gold, +3% strain along [110], no Poisson relaxation; GGA-PBEsol; average DOS within approximately ±0.2 eV of the Fermi level 0.290 states/eV per atom; mean Fermi velocity ⟨v_F⟩ 13.23 10⁵ m/s; directionally averaged bare plasma frequency 8.802 eV; orientation-averaged ρλ product 8.535 10⁻¹⁶ Ω m²; stress along the uniaxial loading direction (positive for tension) 5.681 GPa [experiment: unstrained Au (Fm-3m): plasma energy = 9 eV (Drude, interband term separate)]
MoAg (P21/m, monoclinic); HSE12s+SOC; average DOS within approximately ±0.2 eV of the Fermi level 0.380 states/eV per atom
HfTi2Te6 (P-31m, trigonal), -2% (0001) biaxial strain; r2SCAN+D3(BJ); average DOS within approximately ±0.2 eV of the Fermi level 0.402 states/eV per atom; mean in-plane stress σ_∥ (positive = tensile) -1.900 GPa
PbGe3C2 (P3m1, trigonal), pressure: 5 GPa; r²SCAN (remark: doubtful); average DOS within approximately ±0.2 eV of the Fermi level 0.110 states/eV per atom
AlB2-type vanadium diboride, under +3% shear between [0001] and [1-100]; HSE; average DOS within approximately ±0.2 eV of the Fermi level 0.301 states/eV per atom; mean Fermi velocity ⟨v_F⟩ 6.219 10⁵ m/s; strain energy 5.508 meV/atom; τ 7.668 GPa
Ta3Mo4 (R-3m); SCAN; average DOS within approximately ±0.2 eV of the Fermi level 0.461 states/eV per atom
B5N3As2 (Imm2, orthorhombic), keeping the B5N3P2 lattice; HSE; average DOS within approximately ±0.2 eV of the Fermi level 0.021 states/eV per atom
TaNb2W2Mo (Cmmm, orthorhombic); r²SCAN; average DOS within approximately ±0.2 eV of the Fermi level 0.693 states/eV per atom; directionally averaged bare plasma frequency 7.466 eV; orientation-averaged ρλ product 7.063 10⁻¹⁶ Ω m²